At the ωB97M-V/SMD//B3LYP-D4 level, In-O bond breaking by NH3(aq) in In2O3 modeled as an In(OH)2(H2O)-OIn(OH)2(H2O) cluster (pathway with the entering group first bound to the metal, at 1 M etchant with 3 more explicit waters) (remark: this method missed its lab check; the metal has fewer neighbors than in many solids, so may react far more easily than its film; the metal may hold too few waters; ωB97M-V's barriers on metals are below measured ones; forms with a further bridge, which can be much lower, were left out) shows a gas-phase electronic term ΔE‡_gas of the Gibbs energy of activation at 25 °C of 65.7 kJ mol⁻¹, a contribution of implicit solvation to the free energy of activation at 25 °C of -26.4 kJ mol⁻¹, a vibrational zero-point term in the activation Gibbs energy at T = 25 °C of 0.9 kJ mol⁻¹, a thermal enthalpy contribution to the Gibbs free energy of activation at 25 °C of -3.4 kJ mol⁻¹ and a −TΔS‡ at 25 °C of 6.8 kJ mol⁻¹. At the r2SCAN level, a Zn atom (bonded to 3 O; to 4 O without the defect; 1.59 Å from the defect) at an O vacancy (charge 0; the missing O was bonded to 2 Ga and 1 Zn; nearest metals Zn at 1.6 Å, Ga at 1.6 Å, Ga at 1.6 Å, Ga at 3.1 Å and Ga at 3.3 Å) in amorphous mixed oxide of indium, gallium and zinc in the atomic proportions 1:2:1 (remark: not checked against measurements; a learned potential made the glass; with the core hole its sign may differ) shows an initial-state Zn 1s core-level binding energy shift relative to the Zn average in the defect-free film of 1.02 eV and an initial-state contribution to the Zn 1s binding energy shift, referenced to the same atom with no defect present of 1.19 eV. At the LAK on r2SCAN geometries level, a Zn atom (bonded to 4 O; 3.19 Å from the defect) at an O vacancy holding one H (charge +1; as H on metal; the missing O was bonded to 1 In, 1 Ga and 1 Zn; nearest metals Zn at 1.9 Å, In at 2.1 Å, Ga at 2.7 Å, Zn at 3.4 Å and Zn at 3.4 Å) in underdense amorphous InGaZnO4 of density 5.53 g/cm³ (remark: such values missed their lab check; a learned potential made the glass; includes a lasting rearrangement of the glass; the sign means little, as η is near 1) shows a C_Q(⁶⁷Zn) of -28.6 MHz. According to r2SCAN on HSE06 geometries, the (B_Si–N_O) defect complex in alpha-quartz silicon(IV) oxide (space group #154) (charge +1, spin 1/2, about C1 symmetry, nucleus: O with 1 B at 1.32 Å and 1 Si at 1.65 Å, 2.4 Å from the atom with the most spin) (remark: in a test radical the isotropic part was over 25% off the all-electron value) has an a_iso(¹⁷O) of -9.84 MHz and an electron–nuclear dipolar coupling constant T for ¹⁷O (A∥ = A_iso + 2T) of -2.27 MHz.